Calculated properties

* Bi at the bcc Mo Σ9 (114)[1-10] symmetric tilt GB, area per solute atom of 0.84 nm²: PBEsol (remark: only its sign in r2SCAN was checked against measurements) ΔW_sep per solute atom (Rice-Wang), as-cleaved solute site, negative for embrittlement -1.95 eV
* Al in bcc W at the Σ = 3 symmetric tilt boundary, GB plane (111), rotation axis [1-10], area per solute atom of 0.70 nm²: RPBE (remark: only its sign in r2SCAN was checked against measurements) ΔW_sep per solute atom (Rice-Wang), as-cleaved solute site, negative for embrittlement -0.94 eV